Calculated properties

- MnPt4Al3 (space group R-3m): r2SCAN nearest neighbours (Pt–Al) 2.49 Å, nearest neighbours (Mn–Pt) 2.74 Å
- YMg15 (space group P-6m2): r2SCAN nearest neighbours (Mg–Mg) 3.13 Å, nearest neighbours (Y–Mg) 3.23 Å
- TlCuFeSe2 (space group I-4m2): r2SCAN nearest neighbours (Cu–Se) 2.48 Å, nearest neighbours (Fe–Se) 2.48 Å, nearest neighbours (Tl–Se) 3.47 Å
- K2VCl4 (space group I4/mmm): r2SCAN+U+rVV10 nearest neighbours (V–Cl) 2.45 Å, nearest neighbours (K–Cl) 3.05 Å
- Ca3Ni3Ga (space group Cmcm): r2SCAN nearest neighbours (Ni–Ni) 2.40 Å, nearest neighbours (Ni–Ga) 2.43 Å, nearest neighbours (Ca–Ni) 2.79 Å
- ZrFeGe2 (space group Pbam): r2SCAN nearest neighbours (Fe–Ge) 2.45 Å, nearest neighbours (Ge–Ge) 2.49 Å, nearest neighbours (Zr–Ge) 2.76 Å
- Cr2PaSe6 (space group C2/m): r2SCAN+rVV10 nearest neighbours (Cr–Se) 2.45 Å, nearest neighbours (Pa–Se) 2.75 Å
- Nb2RuAu (space group I4/mmm): r2SCAN nearest neighbours (Nb–Au) 2.84 Å, nearest neighbours (Nb–Ru) 2.84 Å
- Rb2Se2 (space group P-62m): r2SCAN+rVV10 nearest neighbours (Se–Se) 2.40 Å, nearest neighbours (Rb–Se) 3.41 Å
- SrMgSb2 (space group I4/mmm): r2SCAN+rVV10 nearest neighbours (Mg–Sb) 2.87 Å, nearest neighbours (Sb–Sb) 3.16 Å, nearest neighbours (Sr–Sb) 3.42 Å
- La12Ru6In (space group Im-3): r2SCAN nearest neighbours (La–Ru) 2.61 Å, nearest neighbours (La–In) 3.82 Å
- UTcS3 (space group Pnma): r2SCAN nearest neighbours (Tc–S) 2.40 Å, nearest neighbours (U–S) 2.71 Å
- TiVS2 (space group Pmma): r2SCAN nearest neighbours (V–S) 2.50 Å, nearest neighbours (Ti–S) 2.52 Å
- Sr5Pu3O12 (space group P-62m): r2SCAN nearest neighbours (Pu–O) 2.08 Å, nearest neighbours (Sr–O) 2.47 Å
- CaLaMgTaO6 (space group Pc): r2SCAN nearest neighbours (Ta–O) 1.98 Å, nearest neighbours (Mg–O) 2.07 Å, nearest neighbours (Ca–O) 2.36 Å, nearest neighbours (La–O) 2.38 Å
- Ba3Pd3Au (space group C2/m): r2SCAN nearest neighbours (Pd–Pd) 2.64 Å, nearest neighbours (Pd–Au) 2.70 Å, nearest neighbours (Ba–Pd) 3.28 Å, nearest neighbours (Ba–Au) 3.33 Å